Simulation summary

Crystal	Symmetry	System	Method	Remark	Depth of empty surface states below the conduction band minimum [eV]	Half the trace of the surface stress tensor (tensile positive) [N/m]
2H-silver iron oxide	#194	(10-11) face, terminated by half a layer of Fe over O	r²SCAN+U	-	0.26	0.1
CaPdF4	I4/mcm	(112) surface, ending in F over 2 F	r²SCAN	-	1.19	1.4
Ca₄HfN₄	#2	(2-21) face, terminated by Ca₄HfN₄ over Ca₄HfN₄	r²SCAN	-	0.91	0.2
Ca5VO6	C2/m	(131) surface, ending in Ca5VO6 over Ca5VO6	r²SCAN+U	-	0.94	2.1
chalcopyrite BeSnAs2	I-42d	(001) surface, ending in half a plane of As over BeSn	r²SCAN	-	0.47	0.9
Mg4MnO5	C2/m	(201) surface, ending in half a plane of Mn over O	r²SCAN+U	-	2.15	2.3
tellurite (tellurium(IV) oxide)	-	(001) face, terminated by Te over 2 O	r²SCAN+rVV10	-	0.19	-0.1
Tl₂Cu(SeO₄)₂·6H₂O Tutton's salt	-	(010) face, terminated by O over H	r²SCAN	-	0.10	0.1
BaMg₂Sb₂	#164	(0001) face, terminated by half a layer of Ba over Sb	r²SCAN+rVV10	The ionisation energy lies outside the usual range, so it may be wrong	0.38	-0.1
SrMo₂O₂(P₂O₇)₂	#14	(001) face, terminated by O over O, P and O	r²SCAN+U	-	0.38	0.0
InSb₂S₄F	#12	(20-1) face, terminated by S over Sb	r²SCAN+rVV10	-	0.34	0.4
Sr₆Bi₂AsP	#14	(010) face, terminated by 2 Sr over Bi	r²SCAN+rVV10	-	0.18	0.0
Cu2TeS3	Cc	(010) surface, ending in CuS over S	r²SCAN	-	0.49	1.2
BaCuSeF	#129	(101) face, terminated by Ba over CuF	r²SCAN	-	0.39	0.1
Y3AlO6	Cmc21	(110) surface, ending in O over Y, O and Al	r²SCAN	-	0.99	0.2
LiPrO₂	#14	(001) face, terminated by O over LiPrO	r²SCAN	4f levels left out	0.31	0.3